crystal	symmetry	case	theory	remark	result
LaY5Sb6(010)	C2/m, monoclinic	13.1 Å thin film	LDA	doubtful: it includes the strain energy of another functional's geometry	surface energy σ 1.27 J m-2
ordered CdSe0.2Te0.8	Imm2, orthorhombic	-	PBEsol	-	ΔH_f -0.41 eV atom⁻¹
HfZr3WC5	R3m, rhombohedral	point defect Ta_Hf, 1-in-4 replacement	HSE06	doubtful: the cells may differ in a second way, such as a distortion that only some of them made, so their differences needn't come from the stated change	mean density of states in a window of roughly ±0.4 eV centred on E_F 0.138 states/eV per atom
ordered Fe3Al0.5In1.5Si3	P1, triclinic	-	PBEsol	-	ΔH_f -0.29 eV atom⁻¹
Mg2VBr6	C2/m, monoclinic	2D sheet, 2-layer	r2SCAN	-	ionization energy 5.39 eV
KCrS2O8	P-3	N substituting for O (4-fold site), 1 in 24	r2SCAN	-	lattice parameter along the a axis 4.766 angstrom; unit cell dimension c 8.135 angstrom; mean dopant–nearest-neighbour distance 1.512 angstrom; atomic volume change ΔΩ/Ω_0 1.266 %
BiSeBr	P3m1, trigonal	2D sheet, 2-layer	sX-LDA	doubtful	ionization energy 6.46 eV
Ga2BP3	Cm, monoclinic	-	PBEsol	-	K_0 103 GPa
YAgS2	C2/m, monoclinic	point defect V_Ag^×, supercell size: 32 atoms, reference: pure elements	PET-OMat-S (machine-learned potential)	-	energy of formation 0.51 eV
Ta2AlC MAX phase	-	point defect Mg_Al, 1-in-8 replacement	MACE-MPA-0 (machine-learned potential)	-	substitution energy E_sub 1.33 eV
CdInSbS	R3m, rhombohedral	-	HSE06	doubtful: the gap is so narrow that the bands may be inverted	average electron effective mass 0.07 mₑ
MgZn2S3(100)	Cmc21, orthorhombic	11.6 Å thin film	HISS	-	calculated smallest direct gap 4.551 eV